Calculated properties

Formula	Case	Theory	Remark	Result
amorphous InGaZnO4 with 6.9 OH per nm²	band of the bend of OH bonded to two Zn (one mode per cell) at the reacting site before the step O-H* + MoO2Cl2 → O-MoO2Cl* + HCl, 1.2 nm² cell	DFT-PBEsol	not checked against measurements; one small patch, and a learned potential made the glass	per-cell infrared absorption intensity for light polarized normal to the surface 0.6 km/mol
hydroxylated hexagonal La2O3(0001), with 10.0 OH per nm²	band of the O-H stretch of hydrogen-bonded OH bonded to Hf and two La (one mode per cell) at the reacting site after the step O-H* + HfCl4 → O-HfCl3* + HCl, 1.2 nm² cell	DFT-PBEsol	not checked against measurements; one of several forms of this termination; the product may have lower forms; rough, from few k-points	IR intensity per cell summed over both in-plane directions 2300 km/mol